Simulation summary

| Crystal | System | Functional | Remark | Surface formation energy (mean of both faces, relative to the crystal and free NH3 and H2O at 0 K) [J/m²] | Excess energy over the bulk monoclinic (P21/c) polymorph and free NH3 and H2O molecules at 0 K [meV per cation] | E_sub per O replaced by NH (referenced to the clean slab, NH3 consumed, H2O formed, negative if favored) [eV] |
|---|---|---|---|---|---|---|
| t-ZrO2 (110) slab in vacuum (P42/nmc, 6 cation layers) | orientation given for a 3.6 × 3.6 × 5.2 Å bulk cell, each surface with 2 NH in place of 2 O per 26 Å² | PBEsol on r2SCAN+rVV10 geometries | not checked against measurements; it may have no barrier to the lower form; only metastable | 2.8 | 847.6 | 0.800 |